First-principles data

| formula | space group | method | remark | result |
|---|---|---|---|---|
| monoclinic TeSO4 | #15 | rev-vdW-DF2 | doubtful | average electron effective mass 1.66 m₀ |
| cubic intermetallic Ti5Ni3 | #229 | vdW-DF | - | mean density of states in a window of roughly ±0.2 eV centred on E_F 1.647 states/eV per atom |